Calculated properties

Compound  Case  Functional  Remark  Result
the aqueous cleavage of the Zn-O bond of Zn(OH)(H2O)2-OSn(OH)3 (a cluster model of an oxide of In, Ga, Zn or Sn, such as IGZO or ITO) by H3PO4  3 further explicit waters, etchant at 1 mol/L, a path on which the metal first binds the new group  r2SCAN-D4/SMD//B3LYP-D4  this method missed its lab check; a structure keeps a stray imaginary mode; includes the metal's uptake of water; the metal may hold too few waters; forms with a further bridge, which can be much lower, were left out  Gibbs energy of the first transition state relative to the separated reactants (Zn-O forms, 25 °C) -136.0 kJ/mol
aqueous cleavage of the Si-C bond of SiF₃-C₂H₅ (a cluster model of a low-k film, as made or after a plasma) by water  in neat water with 3 additional explicit waters, associative route  DLPNO-CCSD(T)/CBS//B3LYP-D4 plus ωB97M-V/SMD solvation  this method missed its lab check; in ωB97M-V/SMD it lies below a neighboring minimum, so is no barrier from that side  Gibbs energy of the first transition state relative to the separated reactants (Si-O forms, 25 °C) 34.8 kJ/mol
NH₄⁺-assisted Ta–O cleavage by aqueous HF₂⁻ in the TaO(OH)₂-OTaO(OH)₂ model of Ta₂O₅  reactants plus 3 explicit H2O, preformed etchant complex conc. 1 M, incoming group attaches to the metal first  ωB97M-V/SMD//B3LYP-D4  this method missed its lab check; in ωB97M-V/SMD it lies below a neighboring minimum, so is no barrier from that side; includes the metal's uptake of water; the metal may hold too few waters; forms with a further bridge, which can be much lower, were left out  Gibbs energy of the first transition state relative to the separated reactants (Ta-F forms and H transfer, 25 °C) -69.1 kJ/mol
the aqueous cleavage of the Si-N bond of SiF3-NHCH3 (a cluster model of SiCN) by F⁻  3 further explicit waters, etchant at 1 mol/L, associative path  r2SCAN-D4/SMD//B3LYP-D4  this method missed its lab check; no saddle was found, so a constrained structure stands in for it  Gibbs energy of the first transition state relative to the separated reactants (Si-F forms, 25 °C) 23.5 kJ/mol
aqueous-phase scission of the germanium–oxygen bond in GeH₂(SiH₃)-OH (a molecular model for SiGe) by the F⁻ ion  extra explicit waters: 3, etchant: 1 M, mechanism: associative  LC-ωPBE-D3(BJ)/SMD//B3LYP-D4  this method missed its lab check; no saddle was found, so a constrained structure stands in for it  Gibbs energy of the first transition state relative to the separated reactants (Ge-F forms, 25 °C) 68.1 kJ/mol; Gibbs energy of the second transition state relative to the separated reactants (Ge-O breaks and H transfer, 25 °C) 89.5 kJ/mol
NH₂O⁻-induced Si–Si bond breaking in SiH(OSiH₃)(SiH₃)–SiH₃ in water (cluster model for native silicon oxide)  extra explicit waters: 3, etchant: 1 M, mechanism: associative  PBE0-D3(BJ)/SMD//B3LYP-D4  this method missed its lab check  Gibbs energy of the first transition state relative to the separated reactants (Si-O forms and H transfer, 25 °C) 17.4 kJ/mol; Gibbs energy of the first intermediate relative to the separated reactants (adduct, 25 °C) -14.3 kJ/mol; Gibbs energy of the second transition state relative to the separated reactants (Si-Si breaks, 25 °C) 35.7 kJ/mol; Gibbs energy of the second intermediate relative to the separated reactants (with the bond broken and a new group on the center, 25 °C) 19.2 kJ/mol; Gibbs energy of the third transition state relative to the separated reactants (H transfer, 25 °C) 43.3 kJ/mol; Gibbs energy of the product complex relative to the separated reactants (25 °C) -81.8 kJ/mol
wet-etch step in which aqueous H₂O₂ breaks the Ge-O bond of the GeO₂ cluster model Ge(OGeH₃)(OH)₂-OGeH₃ while keeping its own O-O bond  extra explicit waters: 3, etchant: 1 M, mechanism: associative  PBE0-D3(BJ)/SMD//B3LYP-D4  this method missed its lab check  Gibbs energy of the first transition state relative to the separated reactants (Ge-O forms and H transfer, 25 °C) 55.1 kJ/mol; Gibbs energy of the first intermediate relative to the separated reactants (adduct, 25 °C) 47.9 kJ/mol; Gibbs energy of the second transition state relative to the separated reactants (H transfer, 25 °C) 53.4 kJ/mol; Gibbs energy of the third transition state relative to the separated reactants (Ge-O breaks, 25 °C) 51.0 kJ/mol
aqueous oxidation of the Si-H bond of Si(SiH₃)F₂-H (a cluster model of silicon) by H₂O₂ with HF  +3 explicit H2O, [preassociated etchant] = 1 M, stepwise oxidation  ωB97M-V/C-PCM//B3LYP-D4  this method missed its lab check; in ωB97M-V/SMD it lies below a neighboring minimum, so is no barrier from that side  Gibbs energy of the first transition state relative to the separated reactants (Si-O forms and H transfer, 25 °C) 42.5 kJ/mol
aqueous Si–N cleavage in a silicon nitride cluster model (ring SiF₂NH(SiH₂NH), site SiF₂-NH, etching species HF₂⁻)  extra explicit waters: 3, etchant: 1 M, mechanism: associative  PBE0-D3(BJ)/SMD//B3LYP-D4  this method missed its lab check; in ωB97M-V/SMD it lies below a neighboring minimum, so is no barrier from that side  Gibbs energy of the first transition state relative to the separated reactants (Si-F forms, 25 °C) 31.6 kJ/mol
aqueous cleavage of the Si-O bond of SiH2(SiH3)-OH (a cluster model of silicon) by water (helped by H3PO4)  extra explicit waters: 3, etchant: 1 M, mechanism: associative  ωB97M-V/C-PCM//B3LYP-D4  this method missed its lab check; in ωB97M-V/SMD it lies below a neighboring minimum, so is no barrier from that side  Gibbs energy of the first transition state relative to the separated reactants (Si-O forms and H transfer, 25 °C) 57.5 kJ/mol
the aqueous cleavage of the Si-O bond of Si(OSiH3)3-OSiH3 (a cluster model of SiO2) by H3PO4  3 further explicit waters, etchant at 1 mol/L, associative path  LC-ωPBE-D3(BJ)/SMD//B3LYP-D4  this method missed its lab check  Gibbs energy of the first transition state relative to the separated reactants (Si-O forms, 25 °C) 62.7 kJ/mol; Gibbs energy of the first intermediate relative to the separated reactants (adduct, 25 °C) 53.3 kJ/mol
the aqueous oxidation of the Si-Si bond of SiF3-SiH2CH3 (a cluster model of carbon-doped silicon) by H2O2  3 further explicit waters, etchant at 1 mol/L, multistep oxidation  r2SCAN-D4/SMD//B3LYP-D4  this method missed its lab check; in ωB97M-V/SMD it lies below a neighboring minimum, so is no barrier from that side  Gibbs energy of the first transition state relative to the separated reactants (Si-O forms and H transfer, 25 °C) 22.3 kJ/mol
the aqueous cleavage of the Ga-N bond of GaCl2(H2O)-NH2 (a cluster model of GaN) by HBr  3 further explicit waters, etchant at 1 mol/L, its parts already together, a path on which the metal first binds the new group  LC-ωPBE-D3(BJ)/SMD//B3LYP-D4  this method missed its lab check; includes the metal's uptake of water; the metal may hold too few waters  Gibbs energy of the first transition state relative to the separated reactants (Ga-Br forms, 25 °C) 19.1 kJ/mol
the aqueous cleavage of the Si-Si bond of SiF3-Si(SiH3)(GeH3)2 (a cluster model of SiGe) by HF  3 further explicit waters, etchant at 1 mol/L, associative path  LC-ωPBE-D3(BJ)/SMD//B3LYP-D4  this method missed its lab check; in ωB97M-V/SMD it lies below a neighboring minimum, so is no barrier from that side  Gibbs energy of the first transition state relative to the separated reactants (Si-F forms and H transfer, 25 °C) 29.4 kJ/mol
the aqueous cleavage of the Si-Si bond of Si(OH)3-SiH2PH2 (a cluster model of phosphorus-doped silicon) by water  3 further explicit waters, in pure water, associative path  r2SCAN-D4/SMD//B3LYP-D4  this method missed its lab check; in ωB97M-V/SMD it lies below a neighboring minimum, so is no barrier from that side  Gibbs energy of the first transition state relative to the separated reactants (Si-O forms, 25 °C) 55.4 kJ/mol; Gibbs energy of the third transition state relative to the separated reactants (2 H transfers, 25 °C) 50.0 kJ/mol
the aqueous cleavage of the Si-N bond of Si(CH3)2(NH2)-NHSiH3 (a cluster model of SiCN) by water  3 further explicit waters, in pure water, associative path  r2SCAN-D4/SMD//B3LYP-D4  this method missed its lab check; no saddle was found, so a constrained structure stands in for it  Gibbs energy of the first transition state relative to the separated reactants (Si-O forms, 25 °C) 73.9 kJ/mol